First-principles data

At the HSE06 hybrid DFT level, Bi substituting for As in Co4AsSb3 (Pmm2) (1 in 4) (remark: doubtful: it includes the strain energy of another functional's geometry) shows a substitutional energy of 0.98 eV.